Calculated properties

Within AM05, Ti3AlN2 (space group P63/mmc) is found to have an average DOS within approximately ±0.4 eV of the Fermi level of 0.460 states/eV per atom. Within r²SCAN, AsMg₂Ni₄P₃ (space group Amm2) is found to have an average DOS within approximately ±0.4 eV of the Fermi level of 0.421 states/eV per atom, an arithmetic mean of the Voigt and Reuss shear moduli of 29.20 GPa, a Hill Young's modulus EH of 81.62 GPa, a maximum zone-centre vibrational frequency of the computational cell of 481.5 cm^-1, a VRH Poisson's ratio of 0.398 and a polycrystalline longitudinal elastic wave velocity vl of 5.601 km s⁻¹. BaInOSr₂ (space group P4/mmm) was studied in SCAN+rVV10, where its average DOS within approximately ±0.4 eV of the Fermi level equals 0.652 states/eV per atom. Within PBEsol, ordered Zr₄Al₀.₅In₀.₅ (space group P4/m) is found to have an average DOS within approximately ±0.4 eV of the Fermi level of 1.080 states/eV per atom, an arithmetic mean of the Voigt and Reuss shear moduli of 39.49 GPa, a Hill Young's modulus EH of 104.7 GPa, a maximum zone-centre vibrational frequency of the computational cell of 275.7 cm^-1, a ΔE_mix vs. I4/m Zr₄Al and I4/m Zr₄In of -6.500 meV per atom and a VRH Poisson's ratio of 0.326. Within r²SCAN+SOC, Ag₃LiPd₄Zr₄ (space group Imm2) is found to have an average DOS within approximately ±0.4 eV of the Fermi level of 0.451 states/eV per atom. N₆NbV₂Zr₃ (space group P3m1) was studied in HSEsol, where its average DOS within approximately ±0.4 eV of the Fermi level equals 0.422 states/eV per atom. Fe₂MgO₃ (space group Immm) was studied in PBEsol+SOC, where its average DOS within approximately ±0.4 eV of the Fermi level equals 0.453 states/eV per atom, its highest spin moment of any atom equals 3.568 Bohr magnetons and its max. abs. orbital moment on a single atom equals 0.069 Bohr magnetons. Within BLYP, CdTi₃Zn₂ (space group Cmmm) is found to have an average DOS within approximately ±0.4 eV of the Fermi level of 1.071 states/eV per atom, a spin polarization ratio near the Fermi energy of -6.31 % and a highest spin moment of any atom of 0.330 Bohr magnetons. Within r²SCAN+SOC, InSc (space group P4/mmm) is found to have an average DOS within approximately ±0.4 eV of the Fermi level of 0.789 states/eV per atom. AgAu₂La₄Zn₅ (space group Fmm2) was studied in HSE06, where its average DOS within approximately ±0.4 eV of the Fermi level equals 0.648 states/eV per atom. C₂GaSc₄ZnZr₂ (space group I4/mmm) was studied in r²SCAN, where its average DOS within approximately ±0.4 eV of the Fermi level equals 0.344 states/eV per atom and its maximum zone-centre vibrational frequency of the computational cell equals 575.4 cm^-1. Within vdW-DF-cx, AlO₂Pd (space group R3̄m) is found to have an average DOS within approximately ±0.4 eV of the Fermi level of 0.174 states/eV per atom. Within r²SCAN, Bi₄PdRh (space group P2/m) is found to have an average DOS within approximately ±0.4 eV of the Fermi level of 0.298 states/eV per atom and a maximum zone-centre vibrational frequency of the computational cell of 121.6 cm^-1. Within HISS+SOC, Ge₃PbSi₂ (space group P3m1) (at the lattice parameters of SnSi₂Ge₃) is found to have an average DOS within approximately ±0.4 eV of the Fermi level of 0.097 states/eV per atom. Within r²SCAN+SOC, STe₂Ti (space group P2₁/m) is found to have an average DOS within approximately ±0.4 eV of the Fermi level of 0.260 states/eV per atom. Within LDA, Br₂La₂P (space group C2/m) is found to have an average DOS within approximately ±0.4 eV of the Fermi level of 0.334 states/eV per atom. Within HSEsol+SOC, In₂YZn (space group C2/m) is found to have an average DOS within approximately ±0.4 eV of the Fermi level of 0.280 states/eV per atom. LiSe3S5 (space group P1) was studied in HSE06+D3(BJ), where its average DOS within approximately ±0.4 eV of the Fermi level equals 0.204 states/eV per atom and its ΔE_mix vs. C2/m LiSe₈ and C2/m LiS₈ equals 15.28 meV per atom. Ga5AlN4As2 (space group P3m1) was studied in BEEF-vdW, where its average DOS within approximately ±0.4 eV of the Fermi level equals 0.118 states/eV per atom. FeTa₂Zn₃ (space group R3̄m) was studied in PBEsol+SOC (remark: not the ground state), where its average DOS within approximately ±0.4 eV of the Fermi level equals 0.879 states/eV per atom, its highest spin moment of any atom equals 1.321 Bohr magnetons and its max. abs. orbital moment on a single atom equals 0.051 Bohr magnetons. Within AM05, Ge₃Pd₄Pt₂ (space group Amm2) is found to have an average DOS within approximately ±0.4 eV of the Fermi level of 0.241 states/eV per atom. Within HISS, Mo₂S₈TaW (space group P3m1) (under biaxial strain of +1.5% in the (0001) plane, other dimensions fixed) is found to have an average DOS within approximately ±0.4 eV of the Fermi level of 0.150 states/eV per atom. Ga₄InN₄Sb (space group Cm) was studied in PBEsol, where its average DOS within approximately ±0.4 eV of the Fermi level equals 0.150 states/eV per atom. Al₃Co₆CuW₂ (space group I4mm) was studied in PBEsol, where its average DOS within approximately ±0.4 eV of the Fermi level equals 0.770 states/eV per atom, its arithmetic mean of the Voigt and Reuss shear moduli equals 124.6 GPa, its Hill Young's modulus EH equals 316.6 GPa, its maximum zone-centre vibrational frequency of the computational cell equals 423.2 cm^-1, its ΔE_mix vs. P4/mmm WCo₃Al₂ and P4/mmm WCo₃Cu₂ equals -6.293 meV per atom and its VRH Poisson's ratio equals 0.270.